First-principles data

surface-hydroxylated (0001) α-Al2O3 (areal density of bridging OH = 15.3 nm⁻²), surface Al atom (bonded to 5 O; 1.4 Å below the adsorbate-free surface's top heavy atom) beside intact adsorbed WF6, surface coverage 0.73 nm⁻²
functional: r2SCAN+rVV10
remark: a bond of the surface opens
shortest Al–O bond length: 1.79 angstrom
largest bond length d(Al–O): 1.89 angstrom

α-cristobalite SiO2(101) slab with single (Q3) silanols at a coverage of 4.9 nm⁻², Al atom (bonded to 3 O, and to O of the surface) of intact adsorbed Al(OiPr)3, surface coverage 0.61 nm⁻²
functional: r2SCAN+rVV10
shortest Al–O bond length: 1.70 angstrom
largest bond length d(Al–O): 1.74 angstrom
Al–O(surf) bond length: 1.92 angstrom
vertical distance above the highest heavy atom of the adsorbate-free surface: 1.6 angstrom